* MnP-type ZrTe (Pnma): Meep, on r2SCAN wire-grid PER at 365 nm 24.5 dB, pass-axis transmittance of the wire grid at 365 nm 66 %
* BaSe2S (P21): HSE06 hybrid DFT theoretical minimum direct energy gap 2.10 eV
* PbPdF6 (R-3): r2SCAN meta-GGA shear modulus 10 GPa, elastic modulus 25 GPa
* Hg3BeS4 (I-42m), temperature: 300, grain: 20, mass of: Hg, mass: 65.4: Boltzmann equation in r2SCAN, with Hg's mass set to 65.4 share of κ_lat due to interband phonon tunnelling at 300 K (r2SCAN, Boltzmann equation, mass substitution on one element) 25.22 %, four-phonon scattering fraction for heat-carrying modes at 300 K from the Boltzmann transport equation with r2SCAN and an altered atomic mass for one element 42.0 %, phonon MFP at 50% κ_L accumulation at 300 K from the r2SCAN BTE with the atomic mass of one element modified 12.5 nm, κ_L along a at 300 K (BTE, r2SCAN, one element's mass modified) 1.03 W/(m K), b-axis lattice thermal conductivity at 300 K (BTE, r2SCAN) with the atomic mass of one element changed 1.03 W/(m K), phonon thermal conductivity in the c direction at 300 K from the BTE with r2SCAN force constants and one element assigned a different mass 0.87 W/(m K)
* Fe2O(PO4) (C2/c): r2SCAN+U (remark: without scattering by spins) lattice thermal conductivity along the a axis at 300 K from the Boltzmann transport equation with r2SCAN+U 4.88 W/(m K), lattice thermal conductivity along the b axis at 300 K (BTE, r2SCAN+U) 4.57 W/(m K), c-axis lattice thermal conductivity at 300 K from the Boltzmann transport equation with r2SCAN+U 3.92 W/(m K), largest eigenvalue of κ_lat (r2SCAN+U, phonon BTE, T = 300 K) 4.90 W/(m K), κ_l,avg (300 K, isotopically pure, BTE, r²SCAN+U) 4.29 W/(m K)
* cadmium telluride (R3m), temperature: 300: Boltzmann equation in r2SCAN r2SCAN direction-averaged lattice thermal conductivity κ_L at 300 K 4.27 W/(m K), lowest principal lattice thermal conductivity at 300 K from the phonon Boltzmann equation with r2SCAN force constants 4.17 W/(m K), highest-to-lowest directional ratio of lattice thermal conductivity κ_l at 300 K obtained by solving the BTE with r2SCAN force constants 1.08, mean phonon Γ/ω at 300 K (r2SCAN BTE) 2.66 %, r2SCAN BTE coherent share of κ_lat at 300 K 3.04 % [expt.: CdTe (zincblende, F-43m): thermal conductivity 0.06 W/(cm K), or 6 W/(m K)]
* MgVB4 (P6/mmm), (0001) surface plane: r2SCAN meta-GGA vacuum work function 3.49 eV
* PbHg2O4 (C2/m): r2SCAN meta-GGA phonon thermal conductivity κ_ph in the direction where it is highest, from the Boltzmann equation with r2SCAN at 300 K 10.38 W/(m K)
* FeCo4Ni8 (I4/m): r2SCAN meta-GGA E_form -0.03 eV per atom
* Co2P5O15 (P2/c): r2SCAN+U density ρ 3.20 g/cc, energy relative to the most stable decomposition products 29 meV per atom, Fermi-level density of states 0.22 per eV per atom
* BaPdGe2 (Pmmn): r2SCAN, from the optical spectrum plasma frequency of the Drude term 3.95 eV
* cadmium orthogermanate (Pnma): HSE06 hybrid DFT theoretical minimum direct energy gap 3.11 eV, density ρ 5.15 g/cc, energy relative to the most stable decomposition products 30 meV per atom [expt.: Cd2GeO4 (olivine, Pnma): density 6.4 g/cm³ (direct density measurement)]